formula  symmetry  system  method  E$_{vac}$ − E$_{VBM}$ [eV]
tetragonal As4 Cd1 Mg1 Sn2 (001) surface  I$\bar{4}$, No. 82  outermost layer a half layer of As, subsurface CdSn, from the bulk band edges  HSE06  5.37